MnRhAs (space group P63mc) was studied in DFT (PBEsol), where its formation energy equals -0.23 eV per atom.

Within hybrid DFT (HSE06), CdGeO3 perovskite (space group Pnma) is found to have a formation energy of -1.40 eV per atom.

Li4BaBi2 (space group R-3m) was studied in hybrid DFT (HSE06) (remark: doubtful: it includes the strain energy of another functional's geometry), where its formation energy equals -0.80 eV per atom.

Ag4In (space group R-3m) was studied in r²SCAN+SOC (remark: doubtful: it includes the strain energy of another functional's geometry), where its formation energy equals 0.04 eV per atom.

Within hybrid DFT (HSE06), Ti3NbCo4Si4 (space group Pm) is found to have a formation energy of -0.17 eV per atom.

CaSn4O9 (space group C2) was studied in hybrid DFT (HSE06), where its formation energy equals -1.78 eV per atom.

Within PET-OMat-S (machine-learned potential), Fe2Co7Al3 (space group Immm) is found to have a formation energy of -0.31 eV per atom.

Within DFT (r2SCAN), Mg3Ga (space group Cmcm) is found to have a formation energy of -0.11 eV per atom.